Calculated properties

compound, space group, system, functional, remark, result
Sr2HfTe4 (strontium hafnium telluride), "Pbam, no. 55", "(010) face, 13.1 Å film", MVS, -, ionization energy 4.91 eV
intermetallic Zr3MoRh2, "P4/mmm, no. 123", -, rVV10, -, density of states within about 0.4 eV of the Fermi level 0.713 states/eV per atom
Cl2MnO2Sn2, "C2/m, no. 12", -, LDA, not the ground state; doubtful: it includes the strain energy of another functional's geometry, formation energy -1.36 eV/atom
yttrium nickel borocarbide, "I4/mmm, no. 139", "(100) face, 3.5 Å film", r2SCAN, -, surface energy 2.29 J/m2
rock-salt SrS, Fm-3m, "(110) surface, 6.3 Å film", HISS, -, electron affinity 2.00 eV
intermetallic Au3Ag2, "I4/mmm, no. 139", -, r2SCAN, -, formation energy -0.06 eV/atom
Bi2Cu2O4Te2Y, "I4/mmm, no. 139", "Cu_{Te}⁰, 33-atom cell", r2SCAN+D3(BJ), -, density of states within about 0.4 eV of the Fermi level 0.164 states/eV per atom
Cd2SeTe7Zn6, "Pmm2, no. 25", -, HSE06, -, theoretical band gap 1.54 eV
Ga2PSb, "C2/m, no. 12", "(010) face, 5.5 Å film", r2SCAN, doubtful, density of states within about 0.2 eV of the Fermi level 0.527 states/eV per atom
ZrPdGe, P21/m, "(010) surface, 7.9 Å film", PET-OMAD-S (machine-learned potential), -, surface energy 2.08 J/m2
S7SeSn3Zr, "P1, no. 1", "Se_{i}⁰, 24-atom cell, from the pure elements", MACE-MPA-0+D3(BJ) (machine-learned potential), -, formation energy 1.29 eV
magnesium cyanamide, "R-3m, no. 166", "(10-10) face, 5.6 Å film", HISS, "doubtful: the cells may differ in a second way, such as a distortion that only some of them made, so their differences needn't come from the stated change", theoretical smallest direct gap 3.161 eV
Sr2PdCu3Sn4, P-4m2, "neutral Pd-on-Sn antisite (site 2 of 3), 30-atom cell", rVV10, -, density of states within about 0.4 eV of the Fermi level 0.445 states/eV per atom
intermetallic SrMg6Ga2, "P4/mmm, no. 123", -, LDA, -, density of states within about 0.4 eV of the Fermi level 0.402 states/eV per atom
ZrTi2C3 (zirconium titanium carbide), "I4/mmm, no. 139", "(110) face, 8.9 Å film", r2SCAN+SOC, -, work function 4.13 eV
Ca2Zn4InGa3, P-4m2, "Mg substituting for In, 1 in 4", HISS, -, density of states within about 0.4 eV of the Fermi level 0.283 states/eV per atom